1. tetragonal RhPt8 in I4/mmm, #139, -1.5% [001] uniaxial strain: GGA-PBEsol density of states within about 0.2 eV of the Fermi energy 1.832 states/eV per atom, E_strained − E_unstrained 1.681 meV atom⁻¹, uniaxial stress σ (positive in tension) -2.559 GPa
2. orthorhombic Ag7Ga in Fmmm, #69: DFT-LDA density of states within about 0.2 eV of the Fermi energy 0.283 states/eV per atom
3. rhombohedral LiMgPt3Si in R3m, #160: r2SCAN+D3(BJ) density of states within about 0.2 eV of the Fermi energy 0.301 states/eV per atom
4. orthorhombic ScPd5Ge2 in Immm, #71: vdW-DF3-opt2 density of states within about 0.2 eV of the Fermi energy 0.444 states/eV per atom
5. orthorhombic lead selenide (PbSe) in Amm2, #38, lattice parameters set to PbS values: GGA-PBEsol density of states within about 0.2 eV of the Fermi energy 0.056 states/eV per atom
6. Al2Zr2TeSe in P4mm, +2% biaxial strain in the (110) plane: r2SCAN meta-GGA density of states within about 0.2 eV of the Fermi energy 0.627 states/eV per atom, E_strained − E_unstrained 4.751 meV atom⁻¹, half-trace of the in-plane stress tensor (compression negative) 1.683 GPa
7. tetragonal LaCoPtSi2 in P4/nmm, #129, magnetic ordering: ferromagnetic: r2SCAN meta-GGA density of states within about 0.2 eV of the Fermi energy 0.506 states/eV per atom, spin polarization P close to the Fermi level 2.08 %, maximum local spin moment 0.832 μB
8. CoNi2InSb in P-6m2, +1.5% uniaxial strain along [1-100]: GGA-PBEsol density of states within about 0.2 eV of the Fermi energy 0.883 states/eV per atom, E_strained − E_unstrained 1.357 meV atom⁻¹, uniaxial stress σ (positive in tension) 1.920 GPa
9. tetragonal BaMgAg2Al in I-4m2, #119, +1% [110] uniaxial strain: vdW-DF-cx density of states within about 0.2 eV of the Fermi energy 0.551 states/eV per atom
10. tetragonal MgSc2TiO in P4/mmm, #123, lattice parameters set to MgSc2ZrO values: vdW-DF-C09 density of states within about 0.2 eV of the Fermi energy 0.787 states/eV per atom
11. orthorhombic MgHf4N5 in Immm, #71: MS-PBEl density of states within about 0.2 eV of the Fermi energy 0.209 states/eV per atom
12. tetragonal Pb2CaNAs in P4/mmm, #123: GGA-PBEsol density of states within about 0.2 eV of the Fermi energy 0.377 states/eV per atom
13. tetragonal HfTe in P4/nmm, #129, +1.2% equibiaxial strain in (001): rSCAN density of states within about 0.2 eV of the Fermi energy 0.556 states/eV per atom, ⟨vF⟩ 3.286 10⁵ m/s
14. trigonal SrPb2As2 in P-3m1, #164, lattice parameters set to SrCa2As2 values: r2SCAN meta-GGA density of states within about 0.2 eV of the Fermi energy 0.221 states/eV per atom, C11 36.36 GPa, C12 27.41 GPa, C13 59.53 GPa, C33 24.55 GPa, C44 4.71 GPa
15. tetragonal V2Pd3 in I4/mmm, #139, +1.5% [110] uniaxial strain: BLYP density of states within about 0.2 eV of the Fermi energy 1.052 states/eV per atom
16. rhombohedral NbSnPtTe6 in R3, #146, +2% equibiaxial strain in (0001): DFT-LDA density of states within about 0.2 eV of the Fermi energy 0.463 states/eV per atom